DD-r2SCANH gives Hf2SnSSe5 (P3m1, trigonal) a calculated largest energy gap near the Fermi level of 1.297 eV and a calculated HOMO-LUMO energy gap ΔEHL of 1.297 eV.
hybrid DFT (HSE06) predicts that a Mn atom occupying a Cu lattice site (5-fold site) in Sr2AgCu3P4 (C222, orthorhombic) (1/9 substitution) has a density of states within about 0.4 eV of the Fermi energy of 0.241 states/eV per atom.
DFT (r2SCAN) gives a (0001)-oriented surface of Nb3C2 (R-3c, rhombohedral) (10.0 Å thick film) a calculated Eg of 0.00 eV.
hybrid DFT (HSE06) predicts that a (1 0 1)-oriented surface of Hf4ZnGa (P4/mcc, tetragonal) (4.0 Å thick film) has a calculated Eg of 0.00 eV.
HSEsol gives ScIn2GaN4 (C2/m, monoclinic) a calculated minimum direct energy gap of 2.364 eV.
DFT (PBEsol) gives NaZn2InS4 (Cm, monoclinic) (remark: doubtful) an orientationally averaged electronic relative permittivity εr,∞ of 5.695 and a n∞ (orientational average) of 2.386.
DFT (r2SCAN) gives CoAg2Cu2 (Fmmm) a net magnetization of 0.36 μ_B/atom.
DFT (PBEsol) gives a neutral vacant Pd site (site 2 of 3) in Pd3Al (P4/mbm, tetragonal) (32-atom simulation cell, Al-rich chemical potentials) (remark: doubtful: a label or description may not fit the structure that was computed) a formation enthalpy of 0.77 eV.